{"formula": "alpha-quartz SiO2", "sg": "P3221", "case": "Mg on Si's site next to P on Si's site, charge -1, C1 symmetry, atom: the defect's P, with 4 O as neighbours", "xc": "r2SCAN", "on-site force constant (stiffest axis, with all other atoms held) [eV/Å²]": 87.1, "on-site force constant (middle axis, with all other atoms held) [eV/Å²]": 56.9, "on-site force constant (softest axis, with all other atoms held) [eV/Å²]": 55.9}
{"formula": "low-density amorphous InGaZnO₄ (5.53 g/cm³)", "case": "In atom (bonded to 6 O; to 5 O without the defect; 3.99 Å from the defect) at an O vacancy (charge +2; the missing O was bonded to 2 In and 2 Zn; nearest metals In at 2.0 Å, Zn at 2.5 Å, In at 2.6 Å, Zn at 3.1 Å and Zn at 3.3 Å)", "xc": "LAK on r2SCAN geometries", "remark": "such values missed their lab check, which had only other elements; a learned potential made the glass; includes a lasting rearrangement of the glass", "quadrupole coupling C_Q of ¹¹⁵In [MHz]": 194}
{"formula": "adsorbed cyclo[C(CH(CH₃)₂)CH₂CH₂C(CH₃)CHCH] on the Ru(0001) surface", "xc": "detailed balance with unit sticking on optB88-vdW//rev-vdW-DF2", "remark": "the same calculation in rev-vdW-DF2 missed its lab check on binding energies", "log10 of the desorption rate constant in s⁻¹ (200 °C)": -6.4, "log10 of the desorption rate constant in s⁻¹ (300 °C)": -2.0, "log10 of the desorption rate constant in s⁻¹ (400 °C)": 1.1}